Simulation summary

Compound	Symmetry	Case	Method	Result
HoNiCu4	P-6m2, hexagonal	(10-10) slab, sites: 1	RPA, on RPBE's structures	Cl adsorption energy (RPA) -2.74 eV; ΔE_ads of OH at the RPA level -2.23 eV; ΔE_Cl* − ΔE_OH* at the RPA level -0.50 eV
Ti8C4N3	C2/m, monoclinic	(0 0 1) slab, sites: 1	RPA, on RPBE's structures	Cl adsorption energy (RPA) -2.53 eV
LiNi2S2	P-3m1, trigonal	(0001) slab, sites: 1	RPA, on RPBE's structures	Cl adsorption energy (RPA) -1.61 eV
W2AlSi3	P4mm	(001) surface, sites: 1	RPA, on RPBE's structures	Cl adsorption energy (RPA) -2.06 eV
Hf2Ti3C4	C2/m, monoclinic	(0 1 0) slab, sites: 1	RPA, on RPBE's structures	Cl adsorption energy (RPA) -2.43 eV
SrAg2Au4	I4/mmm, tetragonal	(1 1 0) slab, sites: 1	RPA, on RPBE's structures	Cl adsorption energy (RPA) -1.31 eV
Ti2CN	R-3m, rhombohedral	(10-14) slab, sites: 1	RPA, on RPBE's structures	Cl adsorption energy (RPA) -0.94 eV
Au	-	(1 1 1) slab, sites: 1	RPA, on RPBE's structures	Cl adsorption energy (RPA) -0.21 eV